DFT results

The (010) surface plane of SrCa2Te3 (strontium calcium telluride) [Immm, No. 71] (9.6-Å-thick slab) was studied in r2SCAN+D3(BJ)-ATM, where its EA equals 2.56 eV.
Within GGA-PBEsol, the (001) surface plane of Au2Ga5 intermetallic [C2/c, No. 15] (12.3-Å-thick slab) is found to have a mean nearest-neighbour (NN) spacing of 2.590 Å, a film thickness measured between the outermost atomic centers of 10.60 Å and a min. internuclear distance of 2.528 Å.
The (110) surface plane of LaRhGe (lanthanum rhodium germanide) [I41md, No. 109] (4.6-Å-thick slab) was studied in rev-vdW-DF2, where its calculated energy gap equals 0.00 eV.
Within PET-OMat-S (machine-learned potential), Ta4CoIr5Al6 [I-42m] is found to have a polycrystalline shear modulus in the Voigt-Reuss-Hill approximation of 60.01 GPa, a Hill Young's modulus EH of 162.9 GPa, a highest Gamma-point phonon wavenumber of the calculated cell of 368.9 cm-1, an energy relative to the composition-weighted average of Ta2Co3Al3 and Ta2Ir3Al3 in their P-4m2 forms of -0.141 meV/atom, a VRH Poisson's ratio of 0.357 and a longitudinal sound velocity vl (polycrystalline) of 4.562 km/s.
Within TASK, C substituting for P (3-fold site) in AlB2N2P [P3m1] (25% C) is found to have a density of states within about 0.4 eV of the Fermi energy of 0.066 states/eV per atom.
Within MS0, a sheet of InCrS3 is found to have an ionisation energy of 6.58 eV.
The Ga_In defect in Y3Co3In intermetallic [Cmcm, No. 63] (1 out of 6) was studied in r²SCAN, where its density of states within about 0.4 eV of the Fermi energy equals 0.805 states/eV per atom, its spin polarization near the Fermi level equals -22.54 %, its net μ_spin per cell equals 13.72 μ_B and its maximum local spin moment equals 1.350 μ_B.
The Au_Hg defect in mercury(II) sulfide (HgS) [P42/mnm, No. 136] (1 out of 16) was studied in optB86b-vdW (remark: doubtful: it includes the strain energy of another functional's geometry), where its substitutional energy equals 1.14 eV.
Within r2SCAN+rVV10, Ir2BiO6 (iridium bismuth oxide) [P-31m, No. 162] (remark: not the ground state) is found to have a density of states within about 0.4 eV of the Fermi energy of 0.471 states/eV per atom, a spin polarization near the Fermi level of -41.59 % and a maximum local spin moment of 0.582 μ_B.
The (100) surface of SrAg3Ga [I4mm] (4.7 Å film) was studied in r2SCAN+SOC, where its γ_surf equals 0.77 J/m2.
Sr4Mg4GaSn3 intermetallic [Pm, No. 6] was studied in GGA-PBEsol, where its calculated energy gap equals 0.00 eV.
A neutral Pd vacancy in IrPdSi [F-43m] (48-atom cell) was studied in GGA-PBEsol, where its density of states within about 0.4 eV of the Fermi energy equals 0.403 states/eV per atom.
scheelite holmium vanadate was studied in HSE, where its maximum local spin moment equals 3.959 μ_B.
Within HSE06+D3(BJ), the Te_Br^{0} defect in Sr2TeBr2 [R-3m, No. 166] (35-atom supercell, elemental reference states) (remark: doubtful: it includes the strain energy of another functional's geometry) is found to have a formation enthalpy of 3.20 eV.
The (110) surface of SrV2O6 [C2/m] (13.4 Å film) was studied in GGA-PBEsol, where its γ_surf equals 0.50 J/m2.
Within r²SCAN, Pd2AuTe6 (palladium gold telluride) [P-31m, No. 162] is found to have a density of states within about 0.4 eV of the Fermi energy of 0.520 states/eV per atom.